DFT results

Zr2TiIr2In3 [Amm2, orthorhombic]; r²SCAN; average partial charge on zirconium by Bader partitioning: 1.57 e; average partial charge on titanium by Bader partitioning: 1.44 e; average partial charge on iridium by Bader partitioning: -1.86 e; average partial charge on indium by Bader partitioning: -0.29 e
MgPt7Ge2Bi2 [I4/mmm, tetragonal]; r²SCAN; average partial charge on magnesium by Bader partitioning: 1.67 e; average partial charge on platinum by Bader partitioning: -0.64 e; average partial charge on germanium by Bader partitioning: 0.70 e; average partial charge on bismuth by Bader partitioning: 0.71 e
ZnInGaSn [F-43m, cubic]; r²SCAN; average partial charge on zinc by Bader partitioning: -0.02 e; average partial charge on indium by Bader partitioning: 0.17 e; average partial charge on gallium by Bader partitioning: -0.08 e; average partial charge on tin by Bader partitioning: -0.07 e
C11H14Cl2F4N2OOs [P-1, triclinic]; r2SCAN+rVV10; average partial charge on nitrogen by Bader partitioning: -1.34 e; average partial charge on hydrogen by Bader partitioning: 0.22 e; average partial charge on osmium by Bader partitioning: 2.08 e; average partial charge on carbon by Bader partitioning: 0.23 e; average partial charge on oxygen by Bader partitioning: -1.24 e; average partial charge on chlorine by Bader partitioning: -0.56 e
LaRhGa4 [Pmma, orthorhombic]; r²SCAN; average partial charge on lanthanum by Bader partitioning: 1.40 e; average partial charge on rhodium by Bader partitioning: -1.11 e; average partial charge on gallium by Bader partitioning: -0.07 e
HgNO3 [P21]; r2SCAN+rVV10; average partial charge on mercury by Bader partitioning: 0.72 e; average partial charge on nitrogen by Bader partitioning: 0.89 e; average partial charge on oxygen by Bader partitioning: -0.54 e
BaZnCo2F8 [P-1, triclinic]; r2SCAN+U; average partial charge on barium by Bader partitioning: 1.74 e; average partial charge on zinc by Bader partitioning: 1.53 e; average partial charge on cobalt by Bader partitioning: 1.53 e; average partial charge on fluorine by Bader partitioning: -0.79 e
Ti2V [Cmmm, orthorhombic]; r²SCAN; average partial charge on titanium by Bader partitioning: 0.38 e; average partial charge on vanadium by Bader partitioning: -0.76 e
Tl2Y2Te3Se [P3m1]; r2SCAN+rVV10; average partial charge on thallium by Bader partitioning: 0.52 e; average partial charge on yttrium by Bader partitioning: 1.88 e; average partial charge on tellurium by Bader partitioning: -1.17 e; average partial charge on selenium by Bader partitioning: -1.29 e
ScHfZrCu [P4mm, tetragonal]; r²SCAN; average partial charge on scandium by Bader partitioning: 1.26 e; average partial charge on hafnium by Bader partitioning: 0.59 e; average partial charge on zirconium by Bader partitioning: -0.14 e; average partial charge on copper by Bader partitioning: -1.53 e
MgIn2Ga4 [Cmmm, orthorhombic]; r²SCAN; average partial charge on magnesium by Bader partitioning: 1.54 e; average partial charge on indium by Bader partitioning: 0.13 e; average partial charge on gallium by Bader partitioning: -0.45 e
Tl3Ag2PaSe6 [C2/m]; r2SCAN+rVV10; average partial charge on thallium by Bader partitioning: 0.54 e; average partial charge on silver by Bader partitioning: 0.42 e; average partial charge on protactinium by Bader partitioning: 2.13 e; average partial charge on selenium by Bader partitioning: -0.76 e
RbNa3Ca4Br12 [Im-3]; r2SCAN+rVV10; average partial charge on rubidium by Bader partitioning: 0.88 e; average partial charge on sodium by Bader partitioning: 0.89 e; average partial charge on calcium by Bader partitioning: 1.56 e; average partial charge on bromine by Bader partitioning: -0.82 e
Ca8Ni2Ag [P-1, triclinic]; r²SCAN; average partial charge on calcium by Bader partitioning: 0.99 e; average partial charge on nickel by Bader partitioning: -2.67 e; average partial charge on silver by Bader partitioning: -2.60 e
VCrB2 [Amm2, orthorhombic]; r²SCAN; average partial charge on vanadium by Bader partitioning: 1.17 e; average partial charge on chromium by Bader partitioning: 0.74 e; average partial charge on boron by Bader partitioning: -0.95 e
Zn2(O2)F4 [C2/m, monoclinic]; r2SCAN+rVV10; average partial charge on zinc by Bader partitioning: 1.51 e; average partial charge on oxygen by Bader partitioning: 0.00 e; average partial charge on fluorine by Bader partitioning: -0.75 e
Gd2Co7 [R-3m]; r²SCAN; average partial charge on gadolinium by Bader partitioning: 1.37 e; average partial charge on cobalt by Bader partitioning: -0.39 e
Lu3Ni5O12 [Ia-3d, cubic]; r2SCAN+U; average partial charge on lutetium by Bader partitioning: 2.25 e; average partial charge on nickel by Bader partitioning: 1.48 e; average partial charge on oxygen by Bader partitioning: -1.18 e
AcAlIO6 [P312, trigonal]; r²SCAN; average partial charge on aluminum by Bader partitioning: 2.59 e; average partial charge on actinium by Bader partitioning: 2.42 e; average partial charge on iodine by Bader partitioning: 2.98 e; average partial charge on oxygen by Bader partitioning: -1.33 e
Mg4IrGe [C2/c, monoclinic]; r²SCAN; average partial charge on magnesium by Bader partitioning: 1.50 e; average partial charge on iridium by Bader partitioning: -3.12 e; average partial charge on germanium by Bader partitioning: -2.88 e
MnTa4Se8 [P6_3/mmc, hexagonal]; r²SCAN; average partial charge on manganese by Bader partitioning: 1.17 e; average partial charge on tantalum by Bader partitioning: 1.53 e; average partial charge on selenium by Bader partitioning: -0.91 e
Sc6Ag5Ga [Cmmm]; r²SCAN; average partial charge on scandium by Bader partitioning: 1.53 e; average partial charge on silver by Bader partitioning: -1.52 e; average partial charge on gallium by Bader partitioning: -1.59 e
CsRbVS3 [C2/m, monoclinic]; r2SCAN+rVV10; average partial charge on cesium by Bader partitioning: 0.82 e; average partial charge on rubidium by Bader partitioning: 0.83 e; average partial charge on vanadium by Bader partitioning: 1.51 e; average partial charge on sulfur by Bader partitioning: -1.05 e
BaFe2Nb2(PO4)6 [R3, rhombohedral]; r2SCAN+U; average partial charge on barium by Bader partitioning: 1.70 e; average partial charge on iron by Bader partitioning: 2.10 e; average partial charge on niobium by Bader partitioning: 3.01 e; average partial charge on phosphorus by Bader partitioning: 3.90 e; average partial charge on oxygen by Bader partitioning: -1.47 e
CaAuIn2 [Cmcm]; r²SCAN; average partial charge on calcium by Bader partitioning: 1.40 e; average partial charge on gold by Bader partitioning: -1.38 e; average partial charge on indium by Bader partitioning: -0.01 e
RbCo2PdBr8 [P-1, triclinic]; r2SCAN+U+rVV10; average partial charge on rubidium by Bader partitioning: 0.88 e; average partial charge on cobalt by Bader partitioning: 1.07 e; average partial charge on palladium by Bader partitioning: 0.68 e; average partial charge on bromine by Bader partitioning: -0.46 e
Mg2VBr6 [C2/m, monoclinic]; r2SCAN+U+rVV10; average partial charge on magnesium by Bader partitioning: 1.71 e; average partial charge on vanadium by Bader partitioning: 1.35 e; average partial charge on bromine by Bader partitioning: -0.79 e
Rb2AcNpTe4 [P2/m, monoclinic]; r2SCAN+rVV10; average partial charge on rubidium by Bader partitioning: 0.78 e; average partial charge on actinium by Bader partitioning: 1.91 e; average partial charge on neptunium by Bader partitioning: 1.71 e; average partial charge on tellurium by Bader partitioning: -1.30 e
CaZrO3 [I4/mcm, tetragonal]; r²SCAN; average partial charge on calcium by Bader partitioning: 1.63 e; average partial charge on zirconium by Bader partitioning: 2.65 e; average partial charge on oxygen by Bader partitioning: -1.43 e
Ba4BiSbAt2 [P2/m, monoclinic]; r2SCAN+rVV10; average partial charge on barium by Bader partitioning: 1.33 e; average partial charge on bismuth by Bader partitioning: -1.81 e; average partial charge on antimony by Bader partitioning: -1.86 e; average partial charge on astatine by Bader partitioning: -0.82 e
Cs2CuAl3F12 [R-3m]; r²SCAN; average partial charge on cesium by Bader partitioning: 0.94 e; average partial charge on copper by Bader partitioning: 0.84 e; average partial charge on aluminum by Bader partitioning: 2.64 e; average partial charge on fluorine by Bader partitioning: -0.89 e
Ba2Bi2CuMgF14 [C2/c]; r2SCAN+U; average partial charge on barium by Bader partitioning: 1.76 e; average partial charge on bismuth by Bader partitioning: 2.24 e; average partial charge on copper by Bader partitioning: 1.42 e; average partial charge on magnesium by Bader partitioning: 1.80 e; average partial charge on fluorine by Bader partitioning: -0.80 e